A surface Ir atom (bonded to 9 Ir, and to C of the adsorbate; 0.1 Å above the adsorbate-free surface's top heavy atom; one of 3 alike) beside intact adsorbed Ir(acac)3 on bare Ir(111) (coverage 0.63 per nm²) was studied in r²SCAN on r²SCAN+rVV10 geometries, where its Bader charge of Ir (ground state) equals 0.03 e, its Bader charge of Ir (with the core hole, counting its charge) equals -0.13 e and its range of the initial-state Ir 4f7/2 shifts over the like atoms (highest less lowest) equals 0.09 eV.
Within r2SCAN meta-GGA, an Ir atom occupying a Mo lattice site in MoN (space group Pnma, No. 62) is found to have a Bader charge of Ir of 0.82 e, a magnetic moment of Ir of 0 μB, a relaxation volume of 0.2 Å³, a shortest Ir-N distance of 2.15 Å and a shortest Ir-Mo distance of 2.76 Å.
Within r2SCAN meta-GGA, Ir on W's site in W2C (space group P-31m) is found to have a Bader charge of Ir of -0.32 e, a magnetic moment of Ir of 0 μB, a relaxation volume of 0.1 Å³ and a shortest Ir-C distance of 2.07 Å.
amorphous ZrO$_{2}$ with one added Ir atom (in the 0 charge state, mean over the most stable site of each cell) was studied in r2SCAN meta-GGA (remark: a learned potential made the glass), where its Bader charge of Ir equals 0.09 e and its net spin moment equals 1 μB.